Calculated properties

Cu4MoO5 [P4212]; DFT (r2SCAN); net magnetization 0.00 μ_B/atom
MgAlVO₄ [Cmcm, No. 63]; DFT (r2SCAN); net magnetization 0.00 μ_B/atom
Sr₃Sc₃Sb₄ [P4/m, No. 83]; DFT (r2SCAN); net magnetization 0.01 μ_B/atom
Hg₃BeS₄ [Pmn2₁, No. 31]; r2SCAN+rVV10; net magnetization 0.00 μ_B/atom
ScSn₃Bi₅ [Pm, No. 6]; r2SCAN+rVV10; net magnetization 0.00 μ_B/atom
Ta₃AgSi [P4/mbm, No. 127]; DFT (r2SCAN); net magnetization 0.00 μ_B/atom
Co₇Ge₂ [C2/m, No. 12]; DFT (r2SCAN); net magnetization 1.33 μ_B/atom
CTeO₅ [P2₁/c, No. 14]; DFT (r2SCAN); net magnetization 0.00 μ_B/atom